DFT results

At the SevenNet-0 (machine-learned potential) level, neutral H in an interstitial position (H_i) in Y3Pd2 [R-3] (30-site supercell, μ_Y at the Y-rich limit) shows an E_f of -0.9 eV. According to SOGGA11, a neutral Zr vacancy (V_Zr) in ZrTi2N3 [P-3m1] (48-atom simulation cell, with respect to the elemental phases) (remark: doubtful: it includes the strain energy of another functional's geometry) has an E_f of 3.5 eV. At the optB86b-vdW level, neutral antisite Mg on the Rh sublattice (Mg_Rh) (site 1 of 2) in MgRh2Ni [I-4m2] (32-atom simulation cell, with respect to the elemental phases) (remark: doubtful: it includes the strain energy of another functional's geometry) shows an E_f of -0.3 eV. According to LDA, a neutral Ga vacancy (site 3 of 4) in Ga4AlP2As3 [P1] (30-atom cell, from the pure elements) (remark: doubtful: it includes the strain energy of another functional's geometry) has an E_f of 4.0 eV. According to r2SCAN+D3(BJ), a neutral Zn vacancy (8-fold site) in BaMg6Zn4 [P-6m2] (33-atom cell, from the pure elements) (remark: doubtful: it includes the strain energy of another functional's geometry) has an E_f of 1.2 eV. At the LDA level, a neutral Pt vacancy (V_Pt) (site 4 of 4) in Pt9CuIn2 [P4/mmm] (24-atom simulation cell, with respect to the elemental phases) (remark: doubtful: it includes the strain energy of another functional's geometry) shows an E_f of 1.4 eV. At the PBEsol level, a neutral Y vacancy (V_Y) in YNiAl4 [P21/m] (24-atom simulation cell, with respect to the elemental phases) shows an E_f of 3.4 eV. According to MACE-MPA-0 (machine-learned potential), a neutral Pt-on-Ni antisite (site 3 of 4) in Fe6CoPtNi4 [Cm] (36-atom cell, from the pure elements) has an E_f of -0.3 eV. According to r²SCAN, neutral antisite Al on the Cu sublattice (Al_Cu) in PtNi2CuAl4 [Pmmm] (32-atom simulation cell, with respect to the elemental phases) has an E_f of 0.8 eV. According to PET-OMat-S (machine-learned potential), a neutral Al vacancy (V_Al) in Ni3CuAl2 [Cmmm] (36-atom simulation cell, with respect to the elemental phases) has an E_f of 2.6 eV. At the PBEsol level, a neutral N vacancy (V_N) (next to 2 Sc and 4 Y) in YScN2 [Pmmm] (24-atom simulation cell, with respect to the elemental phases) shows an E_f of 3.4 eV. At the BLYP level, a neutral Cd vacancy (V_Cd) (site 1 of 4) in Cd4Hg2S3Te3 [P1] (24-atom simulation cell, with respect to the elemental phases) (remark: doubtful) shows an E_f of 2.5 eV. At the PET-OMat-S (machine-learned potential) level, a neutral Sc vacancy (V_Sc) (site 1 of 2) in ordered Sc0.5Al0.5N [P2/m] (24-atom simulation cell, with respect to the elemental phases) shows an E_f of 8.3 eV. According to PET-OMat-S (machine-learned potential), neutral antisite Au on the Ni sublattice (Au_Ni) in Ni2AuAgSn4 [C2/m] (32-atom simulation cell, with respect to the elemental phases) has an E_f of 0.4 eV. According to WC, a neutral Te vacancy (V_Te) in CoGeTe [Pbca] (24-atom simulation cell, with respect to the elemental phases) (remark: doubtful: it includes the strain energy of another functional's geometry) has an E_f of 3.1 eV. According to r²SCAN, a neutral Cu vacancy (6-fold site) in Ag7Cu3 [R-3m] (40-atom cell, Cu-rich) has an E_f of 1.0 eV.